At the DFT (r2SCAN) level, Se [#12] (at a pressure of 6 GPa) shows a longest distance from Se to its first shell of neighbours of 2.989 Å and a change in volume of -8.462 %.